Ti2CN (P4/mmm), dilute Ba solute by r²SCAN -> solution energy of Ba on the Ti site 7.74 eV, enthalpy of solution of Ba substituting for Ti at the solubility limit 8.01 eV, Ba_Ti defect relaxation volume ΔV_rel 20.9 Å^3